When Ga2ZnPdSc4 (space group R-3m, no. 166) is calculated with PBEsol, the elastic tensor component C33 is 186.5 GPa, the elastic tensor component C44 is 38.82 GPa, the νH is 0.294, the longitudinal wave speed cL in a polycrystal is 5.229 km/s, the shear sound speed (polycrystalline) is 2.824 km/s and the ΘD (elastic) is 358.3 K. When a sheet of AsSe2 (space group C2/m) (2 layers) is calculated with r2SCAN+D3(BJ) (remark: doubtful), the ionisation energy is 5.0 eV. When the (11-20) face of TiHfN (space group P3m1, no. 156) (6.2 Å thick film) is calculated with HSE06 (remark: doubtful: it includes the strain energy of another functional's geometry), the E_surf is 2.4 J/m2. When the (100) surface of Co2NiAl5 (space group I4mm) (4.0 Å film) is calculated with HSE12 (remark: doubtful: it includes the strain energy of another functional's geometry), the E_surf is 1.6 J/m2. We ran r2SCAN on a Se-for-C substitution (Se_C) in CV2 (space group P-3m1, no. 164) (1/9 substitution) and found that its a is 2.936 Å, its c is 4.536 Å, its doped-site bond distance d_avg, averaged over the 6 nearest neighbours is 2.254 Å and its volumetric strain based on volume per atom is 4.997 %. When a thin film exposing the (010) face of Pd3MgP (thickness ≈ 8 Å, indices referred to the ordered cell, Hg substituted for the outermost Mg) is calculated with r2SCAN, the work function is 4.7 eV. When a Cd-for-Ga substitution (CdGa) (site 3 of 3) in Ga4Zn3Ca2Si (space group C222, no. 21) (1/12 substitution) is calculated with r2SCAN, the a is 5.826 Å, the unit-cell edge length b is 5.830 Å, the c is 11.12 Å, the doped-site bond distance d_avg, averaged over the 5 nearest neighbours is 2.657 Å and the volumetric strain based on volume per atom is 1.434 %. We ran HSE06 on a Gd-for-La substitution (GdLa) in CoLaC (space group P4_2/mmc, no. 131) (1/8 substitution) (remark: doubtful: it includes the strain energy of another functional's geometry) and found that its substitutional energy is -3.6 eV.